Computed values

## BaRh$_{2}$In$_{2}$ in P4/nmm
r2SCAN results
V$_{zz}$(Ba): -1.80 ×10²¹ V/m²
EFG asymmetry parameter η at the Ba site: 0.00
Ba quadrupolar coupling constant C$_{Q}$ (absolute value): 10.3 MHz
position of the highest-frequency peak in the barium NQR spectrum: 5.15 MHz

## K3MnO3 in P21/c
r2SCAN+U results
V$_{zz}$(Mn): 4.68 ×10²¹ V/m²
EFG asymmetry parameter η at the Mn site: 0.20
Mn quadrupolar coupling constant C$_{Q}$ (absolute value): 37.3 MHz
position of the highest-frequency peak in the manganese NQR spectrum: 11.1 MHz

## LaZn in Pnma
r2SCAN results
V$_{zz}$(La): 14.9 ×10²¹ V/m²
EFG asymmetry parameter η at the La site: 0.54
La quadrupolar coupling constant C$_{Q}$ (absolute value): 74.1 MHz
position of the highest-frequency peak in the lanthanum NQR spectrum: 15.4 MHz
V$_{zz}$(Zn): 4.28 ×10²¹ V/m²
EFG asymmetry parameter η at the Zn site: 0.13

## NaV$_{3}$(SO$_{4}$)$_{2}$(OH)$_{6}$ in R$\bar{3}$m
r2SCAN+U results
V$_{zz}$(Na): -0.51 ×10²¹ V/m²
EFG asymmetry parameter η at the Na site: 0.00
Na quadrupolar coupling constant C$_{Q}$ (absolute value): 1.28 MHz
position of the highest-frequency peak in the sodium NQR spectrum: 0.642 MHz
V$_{zz}$(V): 5.66 ×10²¹ V/m²
EFG asymmetry parameter η at the V site: 0.60

## BaSr$_{2}$GaO$_{4}$F in I4/mcm
r2SCAN results
V$_{zz}$(O): 5.22 ×10²¹ V/m²
EFG asymmetry parameter η at the O site: 0.42
O quadrupolar coupling constant C$_{Q}$ (absolute value): 3.23 MHz
position of the highest-frequency peak in the oxygen NQR spectrum: 0.938 MHz
V$_{zz}$(F): -0.115 ×10²¹ V/m²
EFG asymmetry parameter η at the F site: 0.00

## Cs2SrP4O12 in I-4
r2SCAN results
V$_{zz}$(Cs): -8.21 ×10²¹ V/m²
EFG asymmetry parameter η at the Cs site: 0.23
Cs quadrupolar coupling constant C$_{Q}$ (absolute value): 0.681 MHz
position of the highest-frequency peak in the cesium NQR spectrum: 0.145 MHz
V$_{zz}$(Sr): -2.48 ×10²¹ V/m²
EFG asymmetry parameter η at the Sr site: 0.00

## CaPb$_{2}$P$_{2}$ in P6$_{3}$/mmc
r2SCAN+rVV10 results
V$_{zz}$(P): -1.55 ×10²¹ V/m²
EFG asymmetry parameter η at the P site: 0.00

## BaSrGa$_{2}$Ge$_{2}$ in P6$_{3}$/mmc
r2SCAN results
V$_{zz}$(Ba): -1.15 ×10²¹ V/m²
EFG asymmetry parameter η at the Ba site: 0.00
Ba quadrupolar coupling constant C$_{Q}$ (absolute value): 6.56 MHz
position of the highest-frequency peak in the barium NQR spectrum: 3.28 MHz
V$_{zz}$(Sr): 2.65 ×10²¹ V/m²
EFG asymmetry parameter η at the Sr site: 0.00

## HfPd$_{6}$Ga in P4/mmm
r2SCAN results
V$_{zz}$(Hf): -6.74 ×10²¹ V/m²
EFG asymmetry parameter η at the Hf site: 0.00
Hf quadrupolar coupling constant C$_{Q}$ (absolute value): 549 MHz
position of the highest-frequency peak in the hafnium NQR spectrum: 118 MHz
V$_{zz}$(Ga): 0.76 ×10²¹ V/m²
EFG asymmetry parameter η at the Ga site: 0.00

## C$_{6}$H$_{6}$O$_{6}$U in Pnnm
r2SCAN+rVV10 results
V$_{zz}$(U): 103 ×10²¹ V/m²
EFG asymmetry parameter η at the U site: 0.10

## C$_{20}$H$_{24}$CdCl$_{2}$N$_{4}$O$_{10}$ in P$\bar{1}$
r2SCAN+rVV10 results
V$_{zz}$(Cd): -16.8 ×10²¹ V/m²
EFG asymmetry parameter η at the Cd site: 0.91
V$_{zz}$(Cl): 1.03 ×10²¹ V/m²
EFG asymmetry parameter η at the Cl site: 0.44
Cl quadrupolar coupling constant C$_{Q}$ (absolute value): 2.04 MHz
position of the highest-frequency peak in the chlorine NQR spectrum: 1.05 MHz

## NiIr$_{2}$ in I4/mmm
r2SCAN results
V$_{zz}$(Ni): 3.19 ×10²¹ V/m²
EFG asymmetry parameter η at the Ni site: 0.00
Ni quadrupolar coupling constant C$_{Q}$ (absolute value): 12.5 MHz
position of the highest-frequency peak in the nickel NQR spectrum: 6.25 MHz